* GdCrS$_3$ (space group Pnma, #62): DFT (PBE) average volume per atom 19.3 Å³/atom
* TiWO4 (space group P21/c): DFT (r2SCAN) enthalpy of formation -2.63 eV per atom